* ilmenite NiTiO3 (space group R-3), uniaxial strain ε = -0.5% along [0001]: SevenNet-l3i5 (machine-learned potential) (remark: not the ground state) softest optical mode frequency at q = 0 (negative if unstable) 168.5 cm⁻¹
* Ca2Au3Ga (space group Cm): DFT (r2SCAN) theoretical electronic band gap 0.0 eV
* Hf2ZnN (space group R-3m), -1.2% biaxial strain in the (0001) plane: MS-B86bl DOS near E_F (about ±0.2 eV) 0.411 states/eV per atom, strain energy per atom 4.145 meV atom⁻¹, average of the two in-plane principal stresses (tension taken as positive) -3.350 GPa
* IrGeTe4 (space group P-1): hybrid DFT (HSE06) theoretical electronic band gap 0.0 eV
* CaAg2Te2 (space group P-3m1): r2SCANh theoretical smallest direct gap 1.990 eV
* ScAgCd2 (space group Fm-3m), +0.8% biaxial strain in the (111) plane: HSEsol softest optical mode frequency at q = 0 (negative if unstable) 104.3 cm⁻¹
* HgZn3S4 (space group P3m1): DFT (r2SCAN) atomic volume 21 Å^3/atom
* MgIr3 (space group Imm2), (001) in-plane biaxial strain of -0.75%: DFT (r2SCAN) softest optical mode frequency at q = 0 (negative if unstable) 122.0 cm⁻¹
* Nb3VS10 (space group Pm): r2SCAN+D3(BJ) ΔH_f -0.9 eV atom⁻¹
* alpha-rhombohedral B, uniaxial strain ε = -0.75% along [11-20]: DFT (r2SCAN) strain energy per atom 0.596 meV atom⁻¹, σ (uniaxial, tension positive) -3.378 GPa
* BeCdGe2P4 (space group I-4): HISS theoretical electronic band gap 2.1 eV
* LaAsTe (space group P4/nmm): DFT-PBEsol DOS near E_F (about ±0.2 eV) 0.347 states/eV per atom